Calculated properties

According to TPSS, a neutral Rh_Al center (site 5 of 6) in Ir-Rh-Al compound Ir3RhAl6 (space group P3m1, No. 156) (30-atom cell, from the pure elements) (remark: doubtful: it includes the strain energy of another functional's geometry) has an energy of formation of 2.1 eV. According to r2SCAN, a neutral V_In center (site 6 of 8) in ordered InAs0.375Sb0.625 (space group R3m, No. 160) (48-atom cell, from the pure elements) has an energy of formation of 2.6 eV. According to MACE-MPA-0+D3(BJ) (machine-learned potential), a neutral V_S center (site 3 of 4) in zirconium titanium tin sulfide ZrTi2SnS8 (space group P2/m, No. 10) (24-atom cell, from the pure elements) has an energy of formation of 1.8 eV. According to PBEsol, a neutral S_Se center (site 2 of 2) in Ge6S3Se2Te (space group Cm, No. 8) (36-atom cell, from the pure elements) has an energy of formation of -0.1 eV. At the HSE06 level, a neutral H_i center in scandium indium gallium nitride ScInGaN3 (space group C2/m, No. 12) (24-atom cell, from the pure elements) (remark: doubtful: it includes the strain energy of another functional's geometry) shows an energy of formation of 2.2 eV. According to PET-OMat-S (machine-learned potential), a neutral V_Zr center in Zr-Ti-Au compound Zr2TiAu (space group P4/mmm, No. 123) (32-atom cell, from the pure elements) has an energy of formation of 2.4 eV. According to PET-OMAD-S (machine-learned potential), a neutral V_Au center (next to 2 Ag and 10 Au) in Au-Ag compound Au7Ag2 (space group P-31m, No. 162) (27-atom cell, Au-rich) has an energy of formation of 0.7 eV. At the PBEsol level, a neutral Ti_Nb center (site 1 of 3) in Ti-Nb compound Ti4Nb3 (space group P2_1/m, No. 11) (28-atom cell, Nb-rich) shows an energy of formation of 0.0 eV. At the mBEEF level, a neutral Sr vacancy (site 3 of 3) in Sr7Au3 (space group P63mc) (40-atom cell, Sr-rich) (remark: doubtful: it includes the strain energy of another functional's geometry) shows an energy of formation of 1.0 eV. At the PBEsol level, a neutral C_Si center (next to 1 C) in GeSi4C (space group Imm2, No. 44) (30-atom cell, from the pure elements) shows an energy of formation of 1.4 eV. At the vdW-DF level, a neutral Se_S center (next to 3 Ta) in Hf2TaS2Se4 (space group P3m1, No. 156) (36-atom cell, from the pure elements) (remark: doubtful: it includes the strain energy of another functional's geometry) shows an energy of formation of 0.7 eV. At the PBEsol level, a neutral V_Mg center (site 1 of 3) in magnesium tantalum nitride Mg5Ta3N8 (space group R-3m, No. 166) (32-atom cell, from the pure elements) shows an energy of formation of 3.8 eV. According to r2SCAN+D3(BJ)-ATM, a neutral V_S center in MgB2S4 (space group I4/m, No. 87) (56-atom cell, from the pure elements) has an energy of formation of 3.7 eV. At the PET-OMAD-S (machine-learned potential) level, a neutral V_Zr center in Hf-Zr-Al compound Hf2Zr2Al3 (space group Cmmm, No. 65) (28-atom cell, from the pure elements) shows an energy of formation of 3.4 eV. At the PET-OMat-S (machine-learned potential) level, a neutral V_Ca center in Ca-Ti-Ir compound CaTi2Ir3 (space group P4/mmm, No. 123) (54-atom cell, from the pure elements) shows an energy of formation of 1.7 eV. At the PBEsol level, a neutral V_Co center in gold cobalt oxide AuCoO2 (space group R-3m, No. 166) (28-atom cell, from the pure elements) shows an energy of formation of 2.8 eV.